DFT results

Task: estimate the DFT-PBE result for orthorhombic NiPdSi₂ in No. 31.
Answer: formation energy -0.48 eV per atom